Calculated properties

## 4H-silicon carbide (space group P63mc), Cr_C center, polytype 4H, Cr relaxed away from the quasi-cubic C position, resembling a vacancy–interstitial pair, defect charge +1, 3 unpaired electrons, phonon scattering by carriers excluded, mean over directions
r²SCAN + T-matrix and Boltzmann transport results
remark: this method missed its lab check on dopants that give free carriers; the defect's scattering is probably a little low; leaves out scattering by the defect's spin or reorientation; rough, as it's largely extrapolated to long waves
300 K lattice thermal conductivity at a defect density of 1E21 cm-3: 61.5 W m⁻¹ K⁻¹

## indium gallium zinc oxide (ZnInGaO4) (space group R3m), Al_In center, ordered cell, neutral defect density 1e20 cm⁻³
HSE06 (partly with r²SCAN force constants) + T-matrix and Boltzmann transport results
remark: the same calculation in r2SCAN missed its lab check; the real, disordered material conducts heat much less well
in-plane (⊥ c) lattice thermal conductivity at 300 K: 25.9 W m⁻¹ K⁻¹
lattice contribution to the thermal conductivity in the c direction at 300 K: 18.7 W m⁻¹ K⁻¹